Within vdW-DF3-opt2, P replacing Ge (P<sub>Ge</sub>) (site 1 of 6) in ordered Sn<sub>0.2</sub>Ge<sub>0.6</sub>Si<sub>0.2</sub> (#8) (1 in 18) (remark: doubtful: it includes the strain energy of another functional's geometry) is found to have a substitution energy of 0.3 eV. Within SOGGA, S replacing Bi (S<sub>Bi</sub>) in SrZnBiF (#129) (1 in 8) (remark: doubtful) is found to have a substitution energy of -0.9 eV. O substituting for N (next to 1 Cr, 1 Ti and 4 W) in TiWCr2N2 (P4mm) (1 in 8) was studied in MS0 (remark: doubtful: it includes the strain energy of another functional's geometry), where its substitution energy equals -0.8 eV. Ir substituting for Si in Y5Si3 (P63/mcm) (1 in 12) was studied in rev-vdW-DF2 (remark: doubtful: it includes the strain energy of another functional's geometry), where its substitution energy equals 0.5 eV. Within MS1, C replacing N (C<sub>N</sub>) in Ti<sub>3</sub>ZnN (#63) (1 in 6) (remark: doubtful: it includes the strain energy of another functional's geometry) is found to have a substitution energy of 2.0 eV. As substituting for N (site 1 of 3) in In2Al2N3P (Pm) (1 in 12) was studied in HSE06 (remark: doubtful: it includes the strain energy of another functional's geometry), where its substitution energy equals -0.2 eV. Within PET-OMat-S (machine-learned potential), In substituting for Hg in Cu2HgI4 (P-42m) (1 in 4) is found to have a substitution energy of -0.1 eV. Within r2SCAN, Te replacing As (Te<sub>As</sub>) (site 1 of 2) in In<sub>2</sub>Ga<sub>2</sub>PAs<sub>3</sub> (#5) (1 in 12) (remark: doubtful) is found to have a substitution energy of 0.9 eV. In replacing Cd (In<sub>Cd</sub>) in ordered Cd<sub>0.25</sub>Hg<sub>0.75</sub>Se (#121) (1 in 4) was studied in N12, where its substitution energy equals 0.2 eV. Within r2SCAN+SOC, Ge replacing C (Ge<sub>C</sub>) (site 1 of 2) in Hf<sub>8</sub>C<sub>3</sub>N<sub>4</sub> (#12) (1 in 6) (remark: doubtful: it includes the strain energy of another functional's geometry) is found to have a substitution energy of 4.4 eV. Zn replacing Ag (Zn<sub>Ag</sub>) (site 4 of 4) in Ag<sub>4</sub>HgGe<sub>2</sub>S<sub>7</sub> (#9) (1 in 8) was studied in PBEsol, where its substitution energy equals -0.3 eV. S replacing P (S<sub>P</sub>) (site 5 of 5) in Ga<sub>5</sub>Al<sub>3</sub>P<sub>5</sub>As<sub>3</sub> (#6) (1 in 10) was studied in PBEsol, where its substitution energy equals 0.1 eV. Within LDA, Pt substituting for Ag (next to 8 Ca) in Ca6IrAg5 (C2/m) (1 in 15) (remark: doubtful: it includes the strain energy of another functional's geometry) is found to have a substitution energy of -1.3 eV. Within r2SCAN, V substituting for Nb (site 1 of 2) in TiNb3Mo4 (Pmmm) (1 in 12) is found to have a substitution energy of 0.2 eV. Within HSE06, Se substituting for Te in Sc2MnTeO8 (Cmmm) (1 in 4) is found to have a substitution energy of 2.7 eV. Within HSE06, Cd substituting for In (6-fold site) in SrIn5 (F-43m) (1 in 20) (remark: doubtful) is found to have a substitution energy of 0.0 eV. Within PET-OMAD-S (machine-learned potential), Pb replacing Ag (Pb<sub>Ag</sub>) in Pt<sub>2</sub>AgB (#11) (1 in 8) is found to have a substitution energy of 0.6 eV. Within PBEsol, Ga replacing Zn (Ga<sub>Zn</sub>) in ScAuZnIn (#216) (1 in 8) is found to have a substitution energy of 0.1 eV. Ga substituting for Ge (4-fold site) in GeS (Amm2) (1 in 12) was studied in LDA (remark: doubtful: it includes the strain energy of another functional's geometry), where its substitution energy equals 0.0 eV. Within LDA, Al substituting for Ta in TaSi2 (P3112) (1 in 9) (remark: doubtful: it includes the strain energy of another functional's geometry) is found to have a substitution energy of 3.0 eV. Within r2SCAN+rVV10, Pb replacing Ni (Pb<sub>Ni</sub>) in A15 V<sub>3</sub>Ni (1 in 8) is found to have a substitution energy of 2.3 eV. Na replacing La (Na<sub>La</sub>) in rhombohedral LaCuO<sub>3</sub> (1 in 8) was studied in HSE06, where its substitution energy equals 7.8 eV. Within PBEsol, Cl replacing Te (Cl<sub>Te</sub>) (site 1 of 2) in Cd<sub>7</sub>S<sub>2</sub>Se<sub>3</sub>Te<sub>2</sub> (#8) (1 in 6) is found to have a substitution energy of -0.3 eV. Within PBEsol, Zr replacing Mo (Zr<sub>Mo</sub>) in MoB (#15) (1 in 14) is found to have a substitution energy of -0.5 eV.